PET-OMat-S (machine-learned potential) gives BiLi3 (P63/mmc, No. 194) ([11-20] axis strained uniaxially by +0.8%) a lowest q = 0 optical phonon frequency ν_opt (minus sign if imaginary) of 37.07 cm⁻¹.
MACE-MPA-0 (machine-learned potential) gives HfMoN2 (P-6m2, No. 187) (remark: doubtful: it relaxed to a cell whose proportions differ from the given one's by over 8%) a lowest q = 0 optical phonon frequency ν_opt (minus sign if imaginary) of -71.19 cm⁻¹.
GGA-PBE predicts that ordered Cd0.5Zn0.5Te (P-4m2, No. 115) has a lowest q = 0 optical phonon frequency ν_opt (minus sign if imaginary) of 43.84 cm⁻¹.
rVV10 gives ordered W0.5Mo0.5Te2 (Pmma, No. 51) ([001] axis strained uniaxially by +0.5%) a lowest q = 0 optical phonon frequency ν_opt (minus sign if imaginary) of 21.65 cm⁻¹.
PET-MAD-S 1.6 (machine-learned potential) predicts that N3TiV2 (I4/mmm, No. 139) has a lowest q = 0 optical phonon frequency ν_opt (minus sign if imaginary) of -79.75 cm⁻¹.
r²SCAN predicts that Ge3S2Se (P-3m1, No. 164) has a lowest q = 0 optical phonon frequency ν_opt (minus sign if imaginary) of -137.3 cm⁻¹.
GGA-PBEsol predicts that a sheet of Ti2N2FBr (+0.5% biaxial strain in its plane) has a lowest q = 0 optical phonon frequency ν_opt (minus sign if imaginary) of -146.3 cm⁻¹.
GGA-PBEsol predicts that Ge3Si (P-4m2) (+3% shear strain between [100] and [001]) has a lowest q = 0 optical phonon frequency ν_opt (minus sign if imaginary) of 81.14 cm⁻¹.
GGA-PBEsol gives CdBe3Te4 (Cm) a lowest q = 0 optical phonon frequency ν_opt (minus sign if imaginary) of 36.21 cm⁻¹, a direction-averaged optical dielectric constant of 7.846 and a static refractive index n(0) averaged over directions of 2.801.
GGA-PBE predicts that Ag4OS (P-43m, No. 215) has a lowest q = 0 optical phonon frequency ν_opt (minus sign if imaginary) of 29.18 cm⁻¹.
MACE-MPA-0 (machine-learned potential) gives AsClInLi (R3m, No. 160) a lowest q = 0 optical phonon frequency ν_opt (minus sign if imaginary) of 63.74 cm⁻¹.
PET-MAD-S 1.6 (machine-learned potential) predicts that InGaPAs (P-4m2) has a lowest q = 0 optical phonon frequency ν_opt (minus sign if imaginary) of 51.81 cm⁻¹.
PET-OMat-S (machine-learned potential) predicts that NTi ([001] axis strained uniaxially by -0.5%) has a lowest q = 0 optical phonon frequency ν_opt (minus sign if imaginary) of 482.6 cm⁻¹.
GGA-PBEsol predicts that ordered InAs0.5Sb0.5 (P-4m2, No. 115) has a lowest q = 0 optical phonon frequency ν_opt (minus sign if imaginary) of 41.05 cm⁻¹.
PBE+D3(BJ) predicts that CrMoO5S (Pm, No. 6) (-0.5% (001) biaxial strain) has a lowest q = 0 optical phonon frequency ν_opt (minus sign if imaginary) of 38.46 cm⁻¹.
GGA-PBE predicts that O6PbSr2Zr (P4/mmm, No. 123) (cell parameters taken from Ba2ZrPbO6) (remark: doubtful) has a lowest q = 0 optical phonon frequency ν_opt (minus sign if imaginary) of -159.4 cm⁻¹.
GGA-PBE gives CNbOW (P3m1, No. 156) a lowest q = 0 optical phonon frequency ν_opt (minus sign if imaginary) of 86.50 cm⁻¹.
GFN1-xTB (tight binding) gives BN (Fmm2) a lowest q = 0 optical phonon frequency ν_opt (minus sign if imaginary) of 635.2 cm⁻¹.
PET-MAD-S 1.6 (machine-learned potential) predicts that hexagonal close-packed Mg has a lowest q = 0 optical phonon frequency ν_opt (minus sign if imaginary) of 122.3 cm⁻¹.
MACE-MPA-0 (machine-learned potential) predicts that CoNiC2 (P4/mmm) has a lowest q = 0 optical phonon frequency ν_opt (minus sign if imaginary) of -248.6 cm⁻¹.
PET-OMat-S (machine-learned potential) gives BCPr (I4mm, No. 107) a lowest q = 0 optical phonon frequency ν_opt (minus sign if imaginary) of 149.8 cm⁻¹.
PET-OMat-S (machine-learned potential) predicts that AsFeNa (P4/nmm, No. 129) ([001] axis strained by +2%, remaining dimensions unchanged) has a lowest q = 0 optical phonon frequency ν_opt (minus sign if imaginary) of 119.4 cm⁻¹.
GGA-PBEsol gives ordered Hf0.5Zr0.5O2 (P-4m2, No. 115) ([001] axis strained uniaxially by +1.2%) a lowest q = 0 optical phonon frequency ν_opt (minus sign if imaginary) of 88.48 cm⁻¹ and a direction-averaged optical dielectric constant of 5.338.
MACE-MPA-0 (machine-learned potential) gives ordered Hf0.2Zr0.8Se2 (R-3m, No. 166) a lowest q = 0 optical phonon frequency ν_opt (minus sign if imaginary) of 29.92 cm⁻¹.
AM05 gives hexagonal close-packed Cd (-1% (0001) biaxial strain) a lowest q = 0 optical phonon frequency ν_opt (minus sign if imaginary) of 50.72 cm⁻¹.
GGA-PBE predicts that Ga3P2As (P3m1) has a lowest q = 0 optical phonon frequency ν_opt (minus sign if imaginary) of 62.15 cm⁻¹.
MACE-MPA-0 (machine-learned potential) gives GaTaO4 (I41/amd) a lowest q = 0 optical phonon frequency ν_opt (minus sign if imaginary) of 130.8 cm⁻¹.
Stillinger-Weber (force field) gives CdHgSSe (P3m1) (-1.5% uniaxial strain along [11-20]) a lowest q = 0 optical phonon frequency ν_opt (minus sign if imaginary) of 67.50 cm⁻¹.
GGA-PBE gives Al3HgLa (I4mm, No. 107) a lowest q = 0 optical phonon frequency ν_opt (minus sign if imaginary) of 42.74 cm⁻¹.
SevenNet-l3i5 (machine-learned potential) predicts that Cd2O4Ti (Pbam, No. 55) has a lowest q = 0 optical phonon frequency ν_opt (minus sign if imaginary) of -151.0 cm⁻¹.
GGA-PBE predicts that ordered W0.5Mo0.5O3 (P4mm, No. 99) ([100] axis strained by +1.6%, remaining dimensions unchanged) has a lowest q = 0 optical phonon frequency ν_opt (minus sign if imaginary) of -404.6 cm⁻¹.
PBE+D3(BJ) gives Hf2SSe5Zr (P3m1, No. 156) (+1.6% (0001) biaxial strain) a lowest q = 0 optical phonon frequency ν_opt (minus sign if imaginary) of 19.78 cm⁻¹.